Calculated properties

| Compound | Case | Theory | Remark | log₁₀ of the uptake selectivity ratio, TiSi2(001) over SiO2, at 150 °C | log₁₀ of the uptake selectivity ratio, TiSi2(001) over SiO2, at 250 °C | log₁₀ of the uptake selectivity ratio, TiSi2(001) over SiO2, at 350 °C |
|---|---|---|---|---|---|---|
| bare C54-TiSi2(001) vs. a-SiO2 (4.1 OH/nm²) | initial uptake of HfCl4 after the inhibitor bis(dimethylamino)dimethylsilane (100 Pa; a layer with a one-molecule gap in each cell wherever it stays), precursor pressure of 10 Pa | transition-state theory on optB88-vdW//r²SCAN+rVV10 (no better than guessing on published processes) | r2SCAN+rVV10 missed its lab check on sticking probabilities; first steps on ideal surfaces, not a film's selectivity; one patch of a glass that a learned potential made; the slab has a lower form; this approach missed its lab check on selectivity; uptake on SiO2 may be too high; uptake on TiSi2(001) may be too high | 0.1 | 0.5 | 1.0 |